{"compound": "hcp Sn", "space_group": "P63/mmc", "system": "(0001) surface, 10.6 Å film", "method": "HSE03+SOC", "remark": "doubtful: it includes the strain energy of another functional's geometry", "specific surface energy [J m-2]": 0.3, "observed": "Sn (I41/amd): mean surface energy = 0.68 J/m² (solid at melting point)"}
{"compound": "AgCuTeO", "space_group": "P4/nmm", "method": "MACE-MPA-0 (machine-learned potential)", "G_Hill [GPa]": 16.18, "VRH Young's modulus [GPa]": 43.47, "elastic modulus C11 [GPa]": 105.9, "elastic modulus C12 [GPa]": 75.28, "elastic modulus C13 [GPa]": 26.85, "elastic modulus C33 [GPa]": 37.44}
{"compound": "orthorhombic AlWO4", "space_group": "Cmmm", "system": "In substitutional on W, substituted fraction x = 1/4", "method": "r²SCAN", "remark": "doubtful: a missing or small moment may come from starting with too little spin, or none", "substitutional energy [eV]": 1.9}
{"compound": "hexagonal InNiNb4C2", "space_group": "P-6m2", "system": "(11-20) surface, film 6.2 angstroms in thickness", "method": "HSE", "D(E) averaged from about 0.2 eV below to about 0.2 eV above E_F [states/eV per atom]": 0.426}
{"compound": "tetragonal Rh3ScY2", "space_group": "P4/mmm", "method": "GGA-PBEsol", "lowest zone-center optical phonon frequency (negative if imaginary) [cm⁻¹]": 73.94}
{"compound": "rhombohedral GaMn4Ge3", "space_group": "R3", "system": "neutral missing Ge atom, simulation box of 32 atoms", "method": "GGA-PBEsol", "avg. 1NN radial relaxation around the defect (+ outward, − inward) [Å]": -0.036, "maximum atomic displacement in the host lattice [Å]": 0.105}
{"compound": "cubic BiNiHo", "space_group": "F-43m", "system": "(110) surface, film 4.5 angstroms in thickness", "method": "GGA-PBEsol", "largest on-site spin moment [μ_B]": 3.570}
{"compound": "monoclinic AlGaInSb3", "space_group": "P2", "system": "Ti substitutional on In, substituted fraction x = 1/4", "method": "r2SCAN+D3(BJ)", "calculated largest energy gap near the Fermi level [eV]": 0.479, "calculated ε(lowest unoccupied) − ε(highest occupied) [eV]": 0.479}